1. GaP (F-43m), P recoil, struck atom bonded to 4 Ga, 39.1 eV transferred, single event, 144 atoms per cell, 0 K, initial momentum along [0.32 -0.48 1], 26° off the direction to a bonded atom, Ga lying 2.1 Å downrange at a lateral offset of 1.0 Å: r2SCAN molecular dynamics number of gallium vacancies remaining 0.00, number of phosphorus vacancies remaining 0.00, total number of atoms left in interstitial, off-lattice or antisite positions 3, number of same-species replacements 1, distance between the initial and final positions of the primary knock-on atom (PKA) 6.8 Å
2. InGaZnO4, recoiling O atom, layered, Ga/Zn-ordered structure, axes b < a < c, bonded to 2 Ga and 2 Zn, 182-atom cell at 0 K, kicked about 3° off the line of one of its bonds, towards that neighbour, 3° from pointing at a bonded neighbour, 82° from the c axis, on a line that passes 0.1 Å from the Ga atom 1.9 Å ahead, one trajectory after a recoil of 35.7 eV: r2SCAN molecular dynamics number of gallium vacancies remaining 0.00, number of indium vacancies remaining 0.00, number of oxygen vacancies remaining 1, number of zinc vacancies remaining 0.00, total number of atoms left in interstitial, off-lattice or antisite positions 2, number of same-species replacements 0.00